Calculated properties

The band of the O-H stretch of OH bonded to Si (one mode per cell) at the reacting site before the step O-H* + HfCl4 → O-HfCl3* + HCl on dehydrated a-SiO2 with 1.4 free OH groups per nm² and strained, exposed Si atoms (cell area 1.5 nm²) was studied in DFT-PBEsol (remark: one small patch, and a learned potential made the glass), where its mean length of the bonds involved in the stretch equals 0.970 Å.